| crystal | method | result |
|---|---|---|
| B-on-Si substitution with 6 Ti and 1 Si neighbours in the film of the a-Ti₀.₅₀Si₀.₅₀-on-Si contact (site 10, sample 17) | HSE06+SOC | segregation energy from the bulk -0.982 eV; shift of the electron barrier 0.0199 eV |
| boron dopant replacing silicon at site 2 of atomic plane 2 (coordinated by 4 Si) at the interface between silicon and amorphous Ni₀.₅₀Si₀.₅₀, sample 2 | r2SCAN (VASP, relaxed) | segregation energy from the bulk -0.0316 eV; shift of the electron barrier 0.307 eV; volume added by the dopant -11.1 Å³ |
| Al_Ge at the a-Ti₀.₅₀(Si,Ge)0.50/Si₀.₅Ge₀.₅ contact (plane 2, site 1, 2 Ge + 2 Si neighbours, sample 2) | PET-MAD (a learned potential, unrelaxed) | segregation energy from the bulk -0.427 eV |
| S-on-Ge substitution with 4 Ti and 1 Ge neighbours in the film of the a-Ti₀.₅₀Ge₀.₅₀-on-Ge contact (site 7, sample 2) | r2SCAN (VASP, relaxed, force limit: 0.01) | segregation energy from the bulk -3.20 eV; shift of the electron barrier -0.00422 eV; volume added by the dopant -0.880 Å³ |
| Ga dopant occupying Si site 1 in layer 3 of an amorphous Ti₀.₅₀(Si,Ge)0.50 contact to Si₀.₅Ge₀.₅ (1 Ge and 3 Si nearest neighbors, sample 13) | HSE06 (our DFT code, unrelaxed) | segregation energy from the bulk -0.129 eV; shift of the electron barrier 0.426 eV |
| indium dopant replacing silicon at site 4 of atomic plane 4 (coordinated by 4 Si) at the interface between silicon and amorphous Ti₀.₅₀Si₀.₅₀, sample 2 | r2SCAN (VASP, relaxed) | segregation energy from the bulk -0.708 eV; shift of the electron barrier 0.515 eV; volume added by the dopant 6.85 Å³ |
| Sn_Si at the a-Zr₀.₅₀Si₀.₅₀/Si contact (sample 1, plane 1, site 1, neighbours: 1 Zr, 4 Si) | r2SCAN (VASP, relaxed, spin orbit: False) | segregation energy from the bulk -0.396 eV; shift of the electron barrier 0.00335 eV; volume added by the dopant 10.0 Å³ |
| Si₀.₅Ge₀.₅ contacted by an amorphous Ti₀.₃₃(Si,Ge)0.67 film incorporating boron on silicon site 2 (adjacent to 2 Ti, 3 Ge and 1 Si, sample 3) | r2SCAN (VASP, relaxed) | segregation energy from the bulk -0.253 eV; shift of the electron barrier 0.134 eV; volume added by the dopant -9.35 Å³ |
| Se in a void of the film (site 1, with 1 Ti and 6 Si as neighbours) at a contact of amorphous Ti0.50Si0.50 on Si, wide sample 7 | PET-MAD (a learned potential, unrelaxed) | segregation energy from the bulk 2.24 eV |
| C_Si at the a-Y₀.₃₃Si₀.₆₇/Si contact (sample 2, plane 1, site 3, neighbours: 2 Y, 3 Si) | HSE06+SOC | segregation energy from the bulk -0.238 eV; shift of the electron barrier -0.206 eV |
| S for Si in plane 4 (site 8, with 4 Si as neighbours) at a contact of amorphous Ti0.50Si0.50 on Si, wide sample 9 | HSE06 (VASP, unrelaxed) | segregation energy from the bulk -0.4 eV; shift of the electron barrier -0.662 eV |
| Ga-on-Si substitution with 5 Ti and 3 Si neighbours in the film of the a-Ti₀.₅₀Si₀.₅₀-on-Si contact (site 5, sample 1) | r2SCAN (VASP, relaxed) | segregation energy from the bulk -0.754 eV; shift of the electron barrier -0.0475 eV; volume added by the dopant 1.35 Å³ |
| substitutional As on Ge site 4, coordinated by 2 Ti, 1 Ge and 2 Si, in atomic layer 1 of the Si₀.₅Ge₀.₅/amorphous Ti₀.₃₃(Si,Ge)0.67 interface (sample 4) | r2SCAN (VASP, relaxed) | segregation energy from the bulk -0.956 eV; shift of the electron barrier -0.154 eV; volume added by the dopant -0.0519 Å³ |
| S-doped a-Ti₀.₅₀(Si,Ge)0.50/Si₀.₅Ge₀.₅ contact (wide-cell sample 7, dopant on Ge site 4 in plane 2, with 2 Ge and 2 Si neighbors) | r2SCAN (VASP, relaxed) | segregation energy from the bulk -1.08 eV; shift of the electron barrier -0.145 eV; volume added by the dopant 2.78 Å³ |
| phosphorus dopant replacing silicon at site 4 of atomic plane 2 (coordinated by 4 Si) at the interface between silicon and amorphous Pt₀.₅₀Si₀.₅₀, sample 2 | HSE06+SOC | segregation energy from the bulk -1.07 eV; shift of the electron barrier -0.424 eV |
| Se_Si at the a-Mo₀.₃₃Si₀.₆₇/Si contact (sample 1, plane 1, site 1, neighbours: 1 Mo, 4 Si) | HSE06+SOC | segregation energy from the bulk -1.64 eV; shift of the electron barrier 0.268 eV |
| As for Si in plane 2 (site 1, with 4 Si as neighbours) at a contact of amorphous Ti0.50Si0.50 on Si, sample 15 | HSE06+SOC | segregation energy from the bulk -0.559 eV; shift of the electron barrier -0.340 eV |
| In dopant occupying Si site 1 in layer 3 of an amorphous Ti₀.₆₂(Si,Ge)0.38 contact to Si₀.₅Ge₀.₅ (2 Ge and 2 Si nearest neighbors, sample 1) | r2SCAN (VASP, relaxed) | segregation energy from the bulk -0.231 eV; shift of the electron barrier 0.331 eV; volume added by the dopant 8.12 Å³ |
| Sn in a void on the film side of the a-Ti₀.₅₀Si₀.₅₀/Si interface (sample 23, site 1, coordinated by 4 Ti and 5 Si) | PET-MAD (a learned potential, unrelaxed) | segregation energy from the bulk 0.642 eV |
| gallium impurity neighbouring 4 Ge in a cavity of the amorphous Ti₀.₅₀Ge₀.₅₀ overlayer at its contact with the germanium substrate (site 1 of sample 4) | HSE06+SOC | segregation energy from the bulk 0.206 eV; shift of the electron barrier -0.184 eV |
| Sb for Si in plane 4 (site 1, with 4 Si as neighbours) at a contact of amorphous Mo0.33Si0.67 on Si, sample 2 | HSE06+SOC | segregation energy from the bulk -0.661 eV; shift of the electron barrier -0.805 eV |
| P-on-Si substitution with 1 Ni and 3 Si neighbours in the film of the a-Ni₀.₅₀Si₀.₅₀-on-Si contact (site 1, sample 3) | PET-MAD (a learned potential, unrelaxed) | segregation energy from the bulk -0.181 eV |
| P in a void of the film (site 1, with 3 Ti and 3 Si as neighbours) at a contact of amorphous Ti0.50Si0.50 on Si, sample 23 | HSE06+SOC | segregation energy from the bulk -1.46 eV; shift of the electron barrier 0.0129 eV |
| antimony dopant replacing silicon at site 3 of atomic plane 3 (coordinated by 4 Si) at the interface between silicon and amorphous Ti₀.₅₀Si₀.₅₀, sample 1 | HSE06+SOC | segregation energy from the bulk -0.59 eV; shift of the electron barrier -0.277 eV |